Compound; Case; Method; Remark; ⟨ECoN⟩ of Gd; Mean gadolinium bond length ⟨d⟩ [Å]; ⟨q_Bader⟩ of Gd [e]; Gd–Gd nearest-neighbour separation [Å]; Minimum Gd–oxygen vacancy separation [Å]; avg. bond-vector change (far from dopants) [Å]
a free-standing (001) film of 6 cation layers cut from monoclinic (P21/c) Hf0.5Zr0.5O2; Hf and Zr in alternate planes, 2×1 cell, bare, doped with 2 Gd for Hf and 1 O vacancy per 53 Å² cell, dopants in the middle layers; r²SCAN+rVV10; not checked against measurements; 6.5; 2.323; 2.13; 4.87; 2.17; 0.14